First-principles data

DFT (PBE) predicts that 3C-SiC (F-43m) (+4.5% shear strain between [001] and [110]) has a lowest zone-center optical phonon frequency (negative if imaginary) of 747.2 cm⁻¹, a mean electronic dielectric constant ε$_∞$ of 7.031 and a directionally averaged long-wavelength refractive index of 2.652. Experiment gives unstrained SiC (3C, F-43m) an electronic permittivity of 6.52 and a refractive index of 2.55.
hybrid DFT (HSE06) predicts that In3AlO6 (R3) has a calculated VBM–CBM gap of 3.37 eV.
DFT (PBEsol) gives Mg3SeTe2 (P3m1) (+1% biaxial strain in the (0001) plane) an ε$_⊥$ (normal to the (0001) plane) of -0.839 %.
PET-MAD-S 1.6 (machine-learned potential) gives ordered SnS$_{0.25}$Se$_{0.25}$Te$_{0.5}$ (P2/m, No. 10) an enthalpy of formation of -0.33 eV/atom.
DFT (PBEsol) predicts that cubic Hg$_3$P$_2$ (Pn-3m) has an average DOS within approximately ±0.2 eV of the Fermi level of 0.355 states/eV per atom.
DFT (PBEsol) gives Al2BAs3 (P3m1) a theoretical density of 4.042 g/cc, a mean nearest-neighbor separation of 2.267 Å, a unit-cell edge length a of 3.801 Å, a unit-cell edge length c of 9.509 Å and a mean distance d$_{avg}$ of the 4 nearest atoms from the Al site of 2.405 Å.
DFT (PBEsol) predicts that monoclinic SnSiO$_4$ (P2$_1$) (+1% equibiaxial strain in (001)) (remark: doubtful) has a hole effective mass (harmonic mean over directions) of 5.491 m_0.
SevenNet-0 (machine-learned potential) predicts that Al2AsP (P3m1) (+1.5% biaxial strain in the (10-10) plane) has a mean atomic volume of 22.5 Å^3/atom.
DFT (r2SCAN) gives trigonal Cu$_7$MgS$_6$Se$_2$ (P3m1) a calculated VBM–CBM gap of 0.00 eV.
DFT (r2SCAN) predicts that monoclinic Te (C2/m) has an average DOS within approximately ±0.4 eV of the Fermi level of 0.519 states/eV per atom.
DFT (PBE) predicts that rhombohedral ZrSi$_3$O$_8$ (R3m) (P = 1.5 GPa) has a unit-cell edge length a of 5.440 Å, a unit-cell edge length c of 28.03 Å, a theoretical density of 2.104 g/cc and a mean nearest-neighbor separation of 1.642 Å.
DFT (PBE) predicts that monoclinic AlGa$_4$In$_3$N$_8$ (Pm) has a hole effective mass (harmonic mean over directions) of 0.227 m_0.
PBEsol+D3(BJ) predicts that cubic Zn$_4$TeSe$_3$ (P-43m) has a calculated minimum direct energy gap of 1.109 eV.
GFN1-xTB (tight binding) gives trigonal WSSe (P-3m1) a bulk modulus B$_0$ of 59 GPa.
DFT (PBEsol) predicts that monoclinic Ni$_2$Co$_2$SiGe$_3$ (Pm) (under uniaxial strain of -2% in the [010] direction) has a unit-cell edge length a of 5.335 Å, a b lattice parameter of 3.188 Å, a unit-cell edge length c of 5.894 Å, a theoretical density of 7.971 g/cc, a mean nearest-neighbor separation of 2.299 Å and a shortest bond length from Ni to its first coordination sphere of 2.280 Å.
SevenNet-0+D3(BJ) (machine-learned potential) predicts that monoclinic La$_2$GeSiO$_7$ (Cm) has an enthalpy of formation of -2.98 eV/atom.
DFT (PBE) gives cubic AlCl₃ (Pm-3m, #221) a lowest zone-center optical phonon frequency (negative if imaginary) of -50.77 cm⁻¹ and a mean electronic dielectric constant ε$_∞$ of 3.533.
DFT (r2SCAN) gives monoclinic SnTi$_5$C$_6$ (C2/m) an average DOS within approximately ±0.4 eV of the Fermi level of 0.177 states/eV per atom.
BLYP gives trigonal Zn$_4$Mg$_2$S$_3$Se$_3$ (P3m1) (remark: doubtful: it includes the strain energy of another functional's geometry) an enthalpy of formation of -1.00 eV/atom.
DFT (r2SCAN) gives hexagonal V$_2$Ti$_3$Si$_3$ (P6$_3$/mcm) a mean atomic volume of 14.3 Å^3/atom.
DFT (PBE) predicts that wurtzite ZnTe has a theoretical density of 5.419 g/cc, a mean nearest-neighbor separation of 2.676 Å, a unit-cell edge length a of 4.362 Å, a unit-cell edge length c of 7.178 Å and a mean distance d$_{avg}$ of the 4 nearest atoms from the Te site of 2.678 Å. Experimentally, it has a = 4.31, c = 7.09 Å (wurtzite, 298 K). Experimentally, ZnTe (sphalerite type, F-43m) has a density of 5.641 g/cm³ (298 K, X-ray diffraction).
optB86b-vdW predicts that hexagonal MgCo (P-6m2) has a calculated VBM–CBM gap of 0.00 eV.
DFT (PBE) predicts that cubic ErAs (F-43m) has an enthalpy of formation of -0.85 eV/atom. In experiments on ErAs (NaCl structure, Fm-3m), the formation enthalpy is -75.6 kcal/mol.
revPBE+D3(BJ)+U gives rhombohedral AuLaO$_2$ (R-3m) a calculated VBM–CBM gap of 2.75 eV.